With rev-vdW-DF2//r2SCAN+rVV10, we obtain for the reaction O-H* + Ru(EtCp)2 → O-Ru(EtCp)* + EtCpH (Ru(EtCp)2 = bis(ethylcyclopentadienyl)ruthenium) at a full inhibitor layer of (3-aminopropyl)triethoxysilane (bound by APTES + H* → SiC7H18NO2* + C2H6O; 1.4 per nm²), less one molecule per cell, on amorphous SiO2 with 4.1×10¹⁴ OH/cm² (1.45 nm² supercell) (remark: not checked against measurements; one patch of a glass that a learned potential made; the slab has a lower form) a ΔE‡ relative to the separated reactants of 1.27 eV, an activation barrier from the adsorbed state of 2.35 eV, a final-state energy with products adsorbed, relative to reactants at infinite separation of 0.34 eV and a ΔE_r for non-interacting reactants going to non-interacting products of 1.82 eV.